| Crystal | Space group | Case | Functional | Remark | Result |
|---|---|---|---|---|---|
| MgZn₇O₈ | Cm | uniaxially strained by +1% along [100] | DFT (PBEsol) | - | average volume per atom 11.9 Å³ per atom |
| Fe₂RhPt₃Ni₂ | Cmmm | - | SevenNet-0 (machine-learned potential) | - | frequency of the lowest Γ-point optical mode (negative values denote imaginary frequencies) 56.30 cm⁻¹ |
| RbBr₂I | P4/mmm | - | DFT-LDA | doubtful | reciprocal of the direction-averaged inverse hole effective mass 0.144 mₑ |
| BN | - | freestanding sheet, strained +0.8% along both in-plane axes | HSE06 hybrid DFT | - | conduction band minimum below the vacuum level 0.96 eV |